We ran BLYP on the (100) surface plane of SrMnSb2 (P4/nmm) (film thickness 8.7 Å) (remark: not the ground state) and found that its work function is 2.85 eV. When the (110) surface of Ti2MoFe (P4/mmm) (8.5 Å film) is calculated with DFT (LDA), the work function is 4.63 eV.